[r2SCAN shifted to the HSE06 gap] Er2(CO3)3 in I2_13 (remark: 4f levels left out): long-wavelength refractive index = 1.63, high-frequency dielectric constant = 2.65, optical constant n at 589 nm = 1.64, Abbe's number = 62, photon energy at which the direct absorption coefficient reaches 1 μm⁻¹ = 7.93 eV, calculated absorption edge offset above Eg = 0.09 eV
[r2SCAN+rVV10 shifted to the HSE06 gap] Na3CuSnSe4 in P2_1/c: long-wavelength refractive index = 2.40, high-frequency dielectric constant = 5.78, optical constant n at 589 nm = 2.80, birefringence Δn at long wavelengths = 0.185, double refraction for 589 nm light = 0.374, photon energy at which the direct absorption coefficient reaches 1 μm⁻¹ = 1.83 eV
[r2SCAN+rVV10 shifted to the HSE06 gap] KTlS3 in Cmc2_1: long-wavelength refractive index = 2.49, high-frequency dielectric constant = 6.18, optical constant n at 589 nm = 2.75, birefringence Δn at long wavelengths = 0.349, double refraction for 589 nm light = 0.530, photon energy at which the direct absorption coefficient reaches 1 μm⁻¹ = 1.71 eV
[r2SCAN shifted to the HSE06 gap] Li5CuO2S in P4/mmm: long-wavelength refractive index = 1.89, high-frequency dielectric constant = 3.57, optical constant n at 589 nm = 1.95, birefringence Δn at long wavelengths = 0.029, double refraction for 589 nm light = 0.045, Abbe's number = 20